Calculated properties

- TaSnSe$_4$ (P$\bar{3}$m1, No. 164), neutral Se$_{\mathrm{Sn}}$, 24-atom cell, from the pure elements: r²SCAN+rVV10 (remark: doubtful: it includes the strain energy of another functional's geometry) defect formation energy 1.74 eV